| compound | theory | result |
|---|---|---|
| Pm-3n V3Sb(100) on Fm-3m NbC(100) | r2SCAN+rVV10 | work of separation 2.86 J m-2; shortest interatomic distance across the interface 1.94 Å; work function of the film minus that of the substrate -0.11 eV |
| Nb(110) on CeO2(110) (fluorite structure) | r2SCAN+rVV10 | interface spacing 1.31 Å |